Computed values

Crystal	Symmetry	Case	observed	Theory	Remark	Result
alpha-cristobalite SiO$_{2}$	-	+2.4% [100] uniaxial strain	unstrained SiO2 (amorphous, fused silica): band gap = 9.0 eV (298 K)	PBE0@PBE	-	calculated band gap 8.1 eV
KAgGeS$_{3}$	No. 4	-	-	HSE06@PBE	-	calculated band gap 3.0 eV
Sr$_{2}$HfTiO$_{6}$	No. 38	-1.2% [100] uniaxial strain	-	r²SCAN	-	volume 13 Å³/atom
ordered AlP$_{0.25}$As$_{0.75}$	No. 215	+2% strain along [001], no Poisson relaxation	-	GW (G0W0 from PBE)	-	calculated smallest direct gap 1.849 eV
BaSrPb2O6	P4/mmm	-	-	PBE	doubtful	density of states within about 0.2 eV of the Fermi level 0.145 states/eV per atom
HgSiCSe	-	2D form	-	PBE	-	lowest optical phonon at the zone centre (negative if imaginary) 46.72 cm⁻¹
Hg$_{8}$Se$_{2}$Te$_{3}$S$_{3}$	No. 6	-	-	MACE-MPA-0 (machine-learned potential)	without LO-TO splitting	top optical phonon 224 cm-1
Zr$_{3}$PtSi$_{4}$	No. 6	-	-	PBE	-	density of states within about 0.2 eV of the Fermi level 0.500 states/eV per atom
Ga3AlP4	R3m	at 6 GPa	-	PBE	-	calculated smallest direct gap 1.875 eV
cubic CsPbBr$_{3}$	-	+2% strain along [110], no Poisson relaxation	-	PBEsol	-	mean distance to the nearest neighbour 3.196 Å; shortest distance from Br to its first shell of neighbours 2.941 Å; longest distance from Br to its first shell of neighbours 2.970 Å
TaWMo2Se8	Pmm2	-	-	PBE+D3(BJ)	-	lattice constant a 3.317 Å; lattice constant b 12.63 Å; lattice constant c 5.754 Å; density 8.187 g/cm³; mean distance to the nearest neighbour 2.542 Å; shortest distance from W to its first shell of neighbours 2.537 Å
ScAl$_{2}$BAs$_{4}$	No. 156	-	-	PET-MAD-S 1.6 (machine-learned potential)	without LO-TO splitting	top optical phonon 600 cm-1
WZrSb2Cl2	P-6m2	-	-	rev-vdW-DF2	-	energy of formation -0.7 eV/atom
WO3	Pm-3m	-0.8% biaxial strain in the (110) plane	-	PET-OMat-S (machine-learned potential)	without LO-TO splitting	top optical phonon 746 cm-1
CuPt-ordered Ga$_{0.5}$Al$_{0.5}$As	-	+1.5% strain along [0001], no Poisson relaxation	-	r²SCAN	-	hole mass (harmonic mean over directions) 0.176 m_e; energy relative to the unstrained cell 2.308 meV/atom; uniaxial stress, positive in tension 2.250 GPa
ZrNbO$_{4}$	No. 115	(001) in-plane biaxial strain of +1.5%, no out-of-plane cell relaxation	-	PET-MAD-S 1.6 (machine-learned potential)	-	energy relative to the unstrained cell 9.234 meV/atom; mean in-plane stress, positive in tension 8.903 GPa
w-BN	No. 186	-	BN (hexagonal, P63/mmc): band gap = 6.4 eV (approximate)	HSE06@PBE	-	calculated band gap 6.6 eV
ZrZn3	Pm-3m	on the lattice of ZrHg3	-	r²SCAN+rVV10	-	calculated band gap 0.0 eV
LaTaO4	P2/c	-	-	HSE06@PBE	-	calculated band gap 5.9 eV
CuZnO$_{2}$	No. 115	-	-	PBEsol	-	lowest optical phonon at the zone centre (negative if imaginary) 104.2 cm⁻¹
CdCl2-type NiCl$_{2}$	-	at 1.5 gigapascals	NiCl2 (CdCl2 type, R-3m) at ambient pressure: ordered moment = 2.11 μB (for Ni)	LDA	-	largest spin moment on one atom 1.347 μB
BaPd$_{2}$As$_{2}$	No. 139	starting from the C2/m structure	-	PW91	doubtful: it includes the strain energy of another functional's geometry	energy of formation -0.7 eV/atom
YScN$_{2}$	No. 123	-	-	HSE06	-	calculated band gap 1.0 eV
SnSSe	-	2D form	-	PBEsol	doubtful	ionization energy 6.3 eV